| Crystal | Space group | Functional | Mean atomic volume [Å³ per atom] |
|---|---|---|---|
| Ag2HgSiSeTe3 | Cm, no. 8 | MACE-MPA-0+D3(BJ) (machine-learned potential) | 29.6 |